With HSE, we obtain for a sheet of ordered Ge<sub>0.5</sub>Sn<sub>0.5</sub>Se<sub>2</sub> (on the lattice of ZrSnSe4) an electron affinity of 5.5 eV.
Calculations on a sheet of ordered Hf<sub>0.5</sub>Zr<sub>0.5</sub>SSe (+2% biaxial strain in its plane) with WC yield an electron affinity of 5.4 eV.
With r²SCAN, we obtain for a sheet of palladium ditelluride (PdTe<sub>2</sub>) (-2% biaxial strain in its plane) an electron affinity of 3.8 eV.
Calculations on a sheet of CdPSe3 with HSE06@PBE yield an electron affinity of 3.7 eV.
Calculations on a sheet of HfSSe (+0.75% biaxial strain in its plane) with HSEsol (remark: doubtful) yield an electron affinity of 4.8 eV.
With PBEsol+D3(BJ), we obtain for a sheet of ordered GaTe<sub>0.25</sub>Se<sub>0.25</sub>S<sub>0.5</sub> (remark: doubtful) an electron affinity of 3.9 eV.
With r2SCAN+SOC, we obtain for a sheet of WSSe (+2% biaxial strain in its plane) (remark: doubtful) an electron affinity of 3.9 eV.
Calculations on a sheet of Sc<sub>2</sub>BiSbSe<sub>4</sub>Te<sub>2</sub> (+1% biaxial strain in its plane) with HSE (remark: doubtful) yield an electron affinity of 3.2 eV.